Simulation summary

formula, system, method, remark, result
"WCl5 adsorbate on hydroxylated hexagonal wurtzite ZnO(10-10) with surface densities of 3.0 nm⁻² terminal OH, 3.0 nm⁻² bridging OH and 3.0 nm⁻² H2O", "adsorbed as the whole molecule, 0.75 per square nanometre", rev-vdW-DF2//r2SCAN+rVV10, not checked against measurements; a bond of the surface opens, "adsorption energy, negative when adsorption is favourable -2.54 eV"
a-InGaZnO (In:Ga:Zn = 10:1:1), "mean spectrum of 8 random O atoms, defect-free quenched configuration #4, spectral broadening 1 eV, measured ZnO peak used as the energy calibration standard", r2SCAN with half a core hole, such values missed their lab check; a learned potential made the glass, "E_onset (O K-edge, σ = 0.25 Mb) 531.09 eV; O K-edge XAS intensity-weighted average energy (IWAE, 528–548 eV) 538.45 eV; X-ray absorption peak energy Ep (O K edge, 1st of 2 peaks) 533.1 eV; energy of the 2nd of 2 peaks in the O K-edge XANES 537.8 eV"
the Σ49 (9-14)[11-2] symmetric tilt grain boundary in bcc Mo, -, GGA-PBEsol, the same calculation in r2SCAN missed its lab check, EGB 2.277 J/m^2
gaseous AsH(vinyl), name: hydrido(vinyl)arsenic, ωB97X-D3(BJ), -, ZPE correction 1.341 eV; min. harmonic vib. freq. 238 1/cm; harmonic wavenumber of the highest-frequency mode 3236 1/cm